compound, space group, functional, remark, energy of formation [eV/atom], experimental value
rhombohedral antimony(III) iodide, -, PET-OMat-S+D3(BJ) (machine-learned potential), -, -0.68, "formation enthalpy -100.4 kJ/mol (hexagonal, 298 K)"
trigonal Ga4Se3S, P3m1, PBE+D3(BJ), -, -0.60, -
hexagonal tin(IV) oxide, P6_222, PBEsol, -, -1.26, "SnO2 (tetragonal, P42/mnm): formation enthalpy -581 kJ/mol (293 K)"
orthorhombic RuNbO4, Cmmm, PBE+rVV10L, doubtful: it includes the strain energy of another functional's geometry, -1.89, -
monoclinic In3GaAl2N6, Cm, r2SCAN, doubtful: it includes the strain energy of another functional's geometry, -0.63, -
rhombohedral NaLi6Sc, R-3m, PBEsol, -, 0.15, -
rhombohedral GdYPt2Sb2, R3m, LAK, doubtful: it includes the strain energy of another functional's geometry, -1.26, -
rhombohedral InAlB2As4, R3m, PET-MAD-S 1.6 (machine-learned potential), -, 0.00, -
trigonal Ga3AlIn2N6, P31m, r2SCAN, -, -0.59, -
tetragonal Mo5Si3, I4/mcm, PBE, -, -0.27, formation enthalpy -309.8 kJ/mol (tetragonal)
cubic Mo4GaSe8, F-43m, SevenNet-l3i5 (machine-learned potential), -, -0.60, -
Ba3RuFeO6, R-3c, PBE+U, -, -2.37, -